Calculated properties

1. reaction AlH3(N(CH3)3)* → AlH2(N(CH3)3)* + H* on Al-terminated γ-TiAl(110) precovered with 17.5 Al per nm², simulation cell of 1.37 nm² in the surface plane: harmonic transition-state theory on rev-vdW-DF2 (remark: this method missed its lab check on clean surfaces' barriers; may be too fast, as any rise to the separated fragments isn't counted) log10 of the rate constant of the forward reaction in s⁻¹ at 200 °C 10.2, log10 of the rate constant of the forward reaction in s⁻¹ at 300 °C 10.8, log10 of the rate constant of the forward reaction in s⁻¹ at 400 °C 11.2, log10 of the fraction of gas-phase collisions with the surface that lead to reaction at 300 °C 0.0